Calculated properties

| crystal | space group | system | method | remark | result | measured |
|---|---|---|---|---|---|---|
| indium aluminum oxide (InAlO3) | P63/mmc | temperature: 300, grain: 20 | Boltzmann equation in the hybrid HSE06 | - | mean lattice thermal conductivity at 300 K by the Boltzmann equation in HSE06 27.30 W/(m K); lattice thermal conductivity in its worst direction at 300 K by the Boltzmann equation in HSE06 24.45 W/(m K); ratio of the best direction's lattice thermal conductivity to the worst's at 300 K by the Boltzmann equation in HSE06 1.17; mean width of the phonons, as a share of their frequency, at 300 K by the Boltzmann equation in HSE06 1.10 %; share of the lattice thermal conductivity that is tunnelling between modes at 300 K by the Boltzmann equation in HSE06 1.00 %; mean lattice thermal conductivity in HSE06 at 300 K in grains of 20 nm 8.5 W/(m K) | - |
| K4PbGe3 | P-43n | temperature: 300 | Boltzmann equation in PET-MAD, on a structure that the potential relaxed and DFT didn't | - | mean lattice thermal conductivity at 300 K by the Boltzmann equation in a learned potential 0.25 W/(m K); lattice thermal conductivity in its best direction at 300 K by the Boltzmann equation in a learned potential 0.25 W/(m K); lattice thermal conductivity in its worst direction at 300 K by the Boltzmann equation in a learned potential 0.25 W/(m K); ratio of the best direction's lattice thermal conductivity to the worst's at 300 K by the Boltzmann equation in a learned potential 1.00; mean lattice thermal conductivity with one isotope of each element at 300 K by the Boltzmann equation in a learned potential 0.25 W/(m K); mean width of the phonons, as a share of their frequency, at 300 K by the Boltzmann equation in a learned potential 5.91 % | - |
| Mn2PtO6 | Pnnm | - | r²SCAN+U | - | bulk modulus 233 GPa | - |
| α-MnS | Fm-3m | - | r²SCAN+rVV10 | - | formation energy -1.09 eV per atom | formation enthalpy -48.8 kcal/mol (green, I) |
| CsNaCaI3Br | Pnma | temperature: 300 | r²SCAN | - | lattice thermal conductivity in its best direction at 300 K by the Boltzmann equation in r2SCAN 0.59 W/(m K); mean lattice thermal conductivity with one isotope of each element at 300 K by the Boltzmann equation in r2SCAN 0.36 W/(m K); share of the heat-carrying phonons' scattering that is by four-phonon collisions at 300 K by the Boltzmann equation in r2SCAN 21.0 %; free path beyond which half of the heat is carried at 300 K by the Boltzmann equation in r2SCAN 4.5 nm; lattice thermal conductivity along a at 300 K by the Boltzmann equation in r2SCAN 0.30 W/(m K); lattice thermal conductivity along b at 300 K by the Boltzmann equation in r2SCAN 0.59 W/(m K) | - |
| Cu3In | P63/mmc | - | r²SCAN+rVV10 | - | shear modulus 39 GPa; Young's modulus 108 GPa | - |
| ordered Ga0.5Al0.5F3 | P312 | - | r²SCAN | - | density 4.26 g/cm³; energy above competing phases 38 meV/atom; cohesive energy 4.81 eV/atom | - |
| SrLaZnTl intermetallic | Cmcm | - | r²SCAN | - | shear modulus 17 GPa; Young's modulus 43 GPa | - |
| (10-17)-oriented BaLa2Si2S2 surface | R-3m | - | r²SCAN | - | surface energy 0.57 J/m² | - |
| MgZn2-type TmOs2 | - | - | phonons alone in r²SCAN, at 300 K | - | mean free path of electrons at 300 K in r2SCAN 1.6 nm | - |
| lithium magnesium zinc arsenide (Li5MgZnAs3) | P3m1 | - | r²SCAN | - | electronic permittivity by r2SCAN 8.57 | - |
| TlPbBi2NiNb3O13 | P1 | temperature: 300 | Boltzmann equation in PET-OMat, on a structure that the potential relaxed and DFT didn't | - | mean width of the phonons, as a share of their frequency, at 300 K by the Boltzmann equation in a learned potential 4.39 %; share of the lattice thermal conductivity that is tunnelling between modes at 300 K by the Boltzmann equation in a learned potential 43.58 %; share of the heat-carrying phonons' scattering that is by four-phonon collisions at 300 K by the Boltzmann equation in a learned potential 13.4 %; free path beyond which half of the heat is carried at 300 K by the Boltzmann equation in a learned potential 3.4 nm | - |
| praseodymium gallium aluminum germanide (Pr2GaAl2Ge) | Pmm2 | - | r²SCAN | 4f levels left out | calculated band gap 0.00 eV | - |
| CuNb2AsS2 | R3m | - | r²SCAN | - | volume 16.9 Å³ per atom | - |
| Mg3Bi2 intermetallic | I-42d | temperature: 900, bands: hse06, carriers: holes, doping: 19 | AMSET without the carriers' screening of phonons (r²SCAN's bands fitted to HSE06's, with spin-orbit coupling) | - | mobility of holes at 900 K by AMSET 29 cm²/(V s); mobility of holes at 900 K by AMSET along the second-best axis 28 cm²/(V s); share of polar phonons in the pure crystal's scattering of holes at 900 K 91 %; rate at which polar phonons scatter holes in the pure crystal at 900 K 117.0 per ps; mobility with 10¹⁹ holes per cm³ at 900 K by AMSET 26 cm²/(V s); conductivity with 10¹⁹ holes per cm³ at 900 K by AMSET 45 S/cm | - |
| (11-1)-oriented Cs2Te2S surface | Cc | - | r²SCAN+rVV10 | - | surface energy 0.26 J/m² | - |
| GeNbSe | P4/nmm | - | r²SCAN | - | formation energy -0.57 eV per atom | - |
| magnesium tin nitride (Mg2SnN) | Pbcm | - | r²SCAN | - | formation energy -0.57 eV per atom | - |
| erbium gallium silicide (Er7Ga2Si6) | Immm | - | r²SCAN+rVV10 | - | density 7.95 g/cm³; energy above competing phases 16 meV/atom; states at Fermi level 0.47 per eV per atom | - |
| LiAl3 intermetallic | I4/mmm | (114) surface plane | r²SCAN | - | work function 3.93 eV | - |
| Na7Ge3Se7 | P-1 | - | r²SCAN+rVV10 | - | density 3.67 g/cm³; energy above competing phases 26 meV/atom; cohesive energy 3.25 eV/atom | - |
| NaSc2B2O2 | R-3m | - | r²SCAN | - | volume 11.0 Å³ per atom | - |
| beryllium aluminum selenide (BeAl2Se4) | I-4 | - | r²SCAN+rVV10 | - | density 4.07 g/cm³; energy above competing phases -5 meV/atom; cohesive energy 4.16 eV/atom | - |
| PbSb2B6N6Te | P3 | - | HSE06 | - | calculated band gap 0.46 eV | - |
| NiAg5Al2 intermetallic | P4/mmm | (103) surface plane, spin-unpolarized | r²SCAN | - | surface energy 1.14 J/m² | - |
| strontium copper oxide (Sr4Cu2O7) | P4/mbm | - | r²SCAN+U | - | density 5.23 g/cm³ | - |
| scandium niobium telluride (ScNb4Te4) | I4/m | - | r²SCAN+rVV10 | - | density 7.71 g/cm³; energy above competing phases 174 meV/atom; cohesive energy 5.11 eV/atom; states at Fermi level 0.49 per eV per atom | - |
| TaNb2Sn intermetallic | Ama2 | - | r²SCAN | - | calculated band gap 0.00 eV | - |
| gold indium oxide (Au3InO6) | C2/m | temperature: 900, bands: hse06, carriers: electrons, doping: 19 | r²SCAN's bands fitted to HSE06's (with spin-orbit coupling) | - | band gap of the bands used, in HSE06 with spin-orbit coupling 2.54 eV | - |
| CaCdSeS | R3m | (10-11) surface | r²SCAN+rVV10 | - | surface energy 0.82 J/m² | - |
| yttrium bismuth chloride (YBiCl6) | R3 | - | r²SCAN | - | density 3.24 g/cm³; energy above competing phases -1 meV/atom; cohesive energy 3.66 eV/atom | - |
| ordered Mg0.25Hg0.75Se | P-43m | - | HSE06 | - | calculated least direct gap 0.76 eV | - |